1. CaSn3 (Pm-3m): DFT (r2SCAN) width of the photon-energy interval showing hyperbolic behaviour 0.00 eV, CIELAB chroma C*_ab 3, CIELAB lightness 94, CIELAB red–green component -1, b* (yellowness/blueness) 3, minimum ħω_p over polarizations 5.16 eV
2. Li2PtSi (P63/mmc): DFT (r2SCAN) width of the photon-energy interval showing hyperbolic behaviour 0.99 eV, CIELAB chroma C*_ab 6, CIELAB lightness 80, CIELAB red–green component -5, b* (yellowness/blueness) 4, minimum ħω_p over polarizations 4.11 eV
3. Li8AlN (P3m1): DFT (r2SCAN) width of the photon-energy interval showing hyperbolic behaviour 0.00 eV, CIELAB chroma C*_ab 12, CIELAB lightness 91, CIELAB red–green component 5, b* (yellowness/blueness) 11, minimum ħω_p over polarizations 3.96 eV
4. CaIn2Sn (P4/mmm): DFT (r2SCAN) width of the photon-energy interval showing hyperbolic behaviour 0.00 eV, CIELAB chroma C*_ab 1, CIELAB lightness 91, CIELAB red–green component 1, b* (yellowness/blueness) 1, minimum ħω_p over polarizations 7.60 eV
5. CaTlP (P4/nmm): r2SCAN+rVV10 width of the photon-energy interval showing hyperbolic behaviour 0.00 eV, CIELAB chroma C*_ab 3, CIELAB lightness 64, CIELAB red–green component 0.00, b* (yellowness/blueness) -3, minimum ħω_p over polarizations 2.39 eV
6. Y3Sn5Bi2 (Cmmm): r2SCAN+rVV10 width of the photon-energy interval showing hyperbolic behaviour 0.00 eV, CIELAB chroma C*_ab 1, CIELAB lightness 84, CIELAB red–green component 1, b* (yellowness/blueness) 0.00, minimum ħω_p over polarizations 2.76 eV
7. MgTiPd2 (Fm-3m): DFT (r2SCAN) width of the photon-energy interval showing hyperbolic behaviour 0.00 eV, CIELAB chroma C*_ab 4, CIELAB lightness 75, CIELAB red–green component -4, b* (yellowness/blueness) 0.00, minimum ħω_p over polarizations 4.91 eV
8. NiPtIn2Sn2 (P-4m2): DFT (r2SCAN) width of the photon-energy interval showing hyperbolic behaviour 0.00 eV, CIELAB chroma C*_ab 8, CIELAB lightness 80, CIELAB red–green component -4, b* (yellowness/blueness) -7, minimum ħω_p over polarizations 5.82 eV
9. CaGaSi (P-6m2): DFT (r2SCAN) width of the photon-energy interval showing hyperbolic behaviour 0.13 eV, CIELAB chroma C*_ab 17, CIELAB lightness 66, CIELAB red–green component -5, b* (yellowness/blueness) -16, minimum ħω_p over polarizations 3.55 eV
10. Mg2Ru2Ge (P4/mbm): DFT (r2SCAN) width of the photon-energy interval showing hyperbolic behaviour 0.25 eV, CIELAB chroma C*_ab 14, CIELAB lightness 78, CIELAB red–green component 1, b* (yellowness/blueness) 14, minimum ħω_p over polarizations 2.99 eV
11. Na2Mg11Ga6 (R-3m): DFT (r2SCAN) width of the photon-energy interval showing hyperbolic behaviour 0.00 eV, CIELAB chroma C*_ab 1, CIELAB lightness 90, CIELAB red–green component 1, b* (yellowness/blueness) 1, minimum ħω_p over polarizations 4.73 eV
12. Y2CuSi3 (P6/mmm): DFT (r2SCAN) width of the photon-energy interval showing hyperbolic behaviour 0.00 eV, CIELAB chroma C*_ab 12, CIELAB lightness 79, CIELAB red–green component -3, b* (yellowness/blueness) 12, minimum ħω_p over polarizations 3.03 eV
13. Mg3Ag12Cd3Al2 (R32): DFT (r2SCAN) width of the photon-energy interval showing hyperbolic behaviour 0.00 eV, CIELAB chroma C*_ab 1, CIELAB lightness 91, CIELAB red–green component 0.00, b* (yellowness/blueness) 1, minimum ħω_p over polarizations 4.14 eV
14. Na3Pd4As4 (Pmmm): DFT (r2SCAN) width of the photon-energy interval showing hyperbolic behaviour 0.00 eV, CIELAB chroma C*_ab 14, CIELAB lightness 74, CIELAB red–green component 1, b* (yellowness/blueness) 14, minimum ħω_p over polarizations 3.14 eV
15. YPd2Si2 (I4/mmm): DFT (r2SCAN) width of the photon-energy interval showing hyperbolic behaviour 0.00 eV, CIELAB chroma C*_ab 12, CIELAB lightness 77, CIELAB red–green component 3, b* (yellowness/blueness) 12, minimum ħω_p over polarizations 4.74 eV
16. BaPd3P (P4/nmm): DFT (r2SCAN) width of the photon-energy interval showing hyperbolic behaviour 0.00 eV, CIELAB chroma C*_ab 11, CIELAB lightness 75, CIELAB red–green component -3, b* (yellowness/blueness) 11, minimum ħω_p over polarizations 2.96 eV
17. MoO2 (Pbcn): DFT (r2SCAN) width of the photon-energy interval showing hyperbolic behaviour 0.20 eV, CIELAB chroma C*_ab 5, CIELAB lightness 63, CIELAB red–green component -3, b* (yellowness/blueness) -4, minimum ħω_p over polarizations 1.52 eV
18. AgSb6PTe2 (R-3m): DFT (r2SCAN) width of the photon-energy interval showing hyperbolic behaviour 0.00 eV, CIELAB chroma C*_ab 1, CIELAB lightness 95, CIELAB red–green component -1, b* (yellowness/blueness) 0.00, minimum ħω_p over polarizations 4.28 eV
19. PbSnTe4 (P-3m1): r2SCAN+rVV10 width of the photon-energy interval showing hyperbolic behaviour 0.00 eV, CIELAB chroma C*_ab 5, CIELAB lightness 83, CIELAB red–green component -2, b* (yellowness/blueness) -4, minimum ħω_p over polarizations 2.44 eV
20. ThNiSi (I41md): r2SCAN+rVV10 width of the photon-energy interval showing hyperbolic behaviour 0.00 eV, CIELAB chroma C*_ab 3, CIELAB lightness 77, CIELAB red–green component -1, b* (yellowness/blueness) 2, minimum ħω_p over polarizations 2.64 eV
21. Li6Hg (R-3): DFT (r2SCAN) width of the photon-energy interval showing hyperbolic behaviour 0.00 eV, CIELAB chroma C*_ab 7, CIELAB lightness 92, CIELAB red–green component -1, b* (yellowness/blueness) 7, minimum ħω_p over polarizations 5.45 eV
22. Sr2Mg2Rh (P21/m): DFT (r2SCAN) width of the photon-energy interval showing hyperbolic behaviour 0.00 eV, CIELAB chroma C*_ab 5, CIELAB lightness 80, CIELAB red–green component -2, b* (yellowness/blueness) 4, minimum ħω_p over polarizations 2.60 eV
23. Mg2AuAl3 (Cmcm): DFT (r2SCAN) width of the photon-energy interval showing hyperbolic behaviour 0.00 eV, CIELAB chroma C*_ab 1, CIELAB lightness 90, CIELAB red–green component 0.00, b* (yellowness/blueness) 1, minimum ħω_p over polarizations 5.63 eV
24. MgPdZnGe (F-43m): DFT (r2SCAN) width of the photon-energy interval showing hyperbolic behaviour 0.00 eV, CIELAB chroma C*_ab 5, CIELAB lightness 84, CIELAB red–green component -1, b* (yellowness/blueness) -5, minimum ħω_p over polarizations 4.82 eV